crystal  symmetry  system  functional  remark  result
ZnZrMg  #129  -  LDA  -  electronic density of states near the Fermi level (within about 0.2 eV) 0.581 states/eV per atom
Al$_{2}$BeTeSe$_{3}$  #1  -  r²SCAN  -  formation energy from the elements -0.86 eV/atom
HfSiC$_{2}$  #156  -1% uniaxial strain along [0001]  PET-OMAD-S+D3(BJ) (machine-learned potential)  -  average volume per atom 12.7 A^3/atom
SbAsN$_{6}$  #146  +1.5% uniaxial strain along [11-20]  r²SCAN  without LO-TO splitting  ω$_{max}$(Γ) 895 cm⁻¹
NiAgMo$_{6}$  #200  -  rev-vdW-DF2  -  average volume per atom 15.1 A^3/atom
GaAlFe$_{6}$Si$_{4}$  #139  -  AM05  -  average volume per atom 10.5 A^3/atom
NbScO$_{4}$  #12  -  r²SCAN  doubtful  directionally averaged hole effective mass (harmonic mean) 5.680 m0
AlIn$_{3}$P$_{4}$  #121  -1.6% biaxial strain in the (100) plane  PET-OMAD-S (machine-learned potential)  -  average volume per atom 23.7 A^3/atom
TaSi$_{3}$Ge$_{4}$  #160  -  HSE06  -  theoretical energy gap 0.00 eV
Pb2CdI6  P-31m  -2.25% biaxial strain in the (0001) plane, other dimensions held  rVV10  without LO-TO splitting  ω$_{max}$(Γ) 120 cm⁻¹
In$_{2}$PSb  #160  -  GGA-PBEsol  -  average volume per atom 29.8 A^3/atom
Ni$_{3}$PdSi$_{4}$  #38  -2% biaxial strain in the (100) plane  GGA-PBEsol  -  electronic density of states near the Fermi level (within about 0.2 eV) 0.269 states/eV per atom; E(ε) − E(0) 7.204 meV/atom; average in-plane stress (tensile positive) -4.710 GPa
ZnHg$_{3}$Se$_{2}$Te$_{2}$  #25  -  GGA-PBEsol  -  formation energy from the elements -0.24 eV/atom
Al2PAs  Pmc21  -  r²SCAN  without LO-TO splitting  ω$_{max}$(Γ) 425 cm⁻¹
SrBi2O6  P-31m  -  vdW-DF-cx  without LO-TO splitting  ω$_{max}$(Γ) 536 cm⁻¹
Sc3AuIn2  P4/mmm  -  GGA-PBEsol  -  electronic density of states near the Fermi level (within about 0.4 eV) 0.849 states/eV per atom
tetragonal scheelite VBiO$_{4}$  #88  -1% biaxial strain in the (001) plane  SG4  -  E(ε) − E(0) 1.954 meV/atom; average in-plane stress (tensile positive) -2.302 GPa
InLaSi$_{2}$  #164  -1.5% biaxial strain in the (11-20) plane  PET-OMAD-S (machine-learned potential)  without LO-TO splitting  ω$_{max}$(Γ) 309 cm⁻¹
CdCs$_{2}$S$_{2}$  #72  -  MACE-MPA-0 (machine-learned potential)  -  average volume per atom 36.1 A^3/atom
RhRbF$_{6}$  #166  -  HSE06  -  magnetization M 0.25 μ_B/atom
OsCeSi$_{3}$  #107  -  r²SCAN  without LO-TO splitting  ω$_{max}$(Γ) 417 cm⁻¹
ZrPbSc$_{2}$O$_{6}$  #146  -  HSE06  -  C$_{33}$ 208.0 GPa; C$_{44}$ 60.47 GPa; Poisson's ratio (Voigt–Reuss–Hill average) 0.310; polycrystalline P-wave velocity 6.271 km/s; isotropic aggregate V$_{S}$ 3.293 km/s; θ$_{D}$ from elastic constants 466.0 K
ordered ZnS<sub>0.25</sub>Se<sub>0.25</sub>Te<sub>0.5</sub>  I-42m  -  vdW-DF3-opt1  -  formation energy from the elements -0.55 eV/atom
Pd$_{2}$PtMg  #123  -  GGA-PBEsol  -  C$_{33}$ 219.5 GPa; C$_{44}$ 91.03 GPa; orientationally averaged unscreened plasma frequency 6.122 eV; Drude plasma frequency for light polarized in the basal plane 5.831 eV; bare c-axis plasma frequency ω$_{p}$,c 6.668 eV; (ρλ)_avg over directions 6.776 10⁻¹⁶ Ω m²
AlIn$_{3}$As$_{4}$  #25  -  MS0  -  theoretical E$_{g}$ (direct) 0.471 eV
InBAl$_{6}$N$_{8}$  #156  -  PET-MAD-S 1.6 (machine-learned potential)  -  bulk modulus K 193 GPa
BiHgRbBrCl$_{5}$  #1  -  GGA-PBEsol  -  electron effective mass 0.95 m0
In$_{5}$AgS$_{4}$Se$_{4}$  #111  -  PBEsol+D3  doubtful: it includes the strain energy of another functional's geometry  formation energy from the elements -0.51 eV/atom
Sn2Ge3SiN8  R3m  -0.75% uniaxial strain along [0001]  GGA-PBEsol  -  E(ε) − E(0) 0.776 meV/atom; uniaxial stress σ (positive in tension) -3.083 GPa
ramsdellite TiO$_{2}$  -  +2.4% biaxial strain in the (100) plane  r²SCAN  -  d$_{max}$ from O to its first coordination shell 2.079 Å; strain component in the direction normal to (100) -1.716 %
Ir$_{3}$Cu  #65  -  r2SCAN+rVV10  -  average volume per atom 13.6 A^3/atom
HfZrTiS6  P3m1  -  rVV10  -  formation energy from the elements -1.59 eV/atom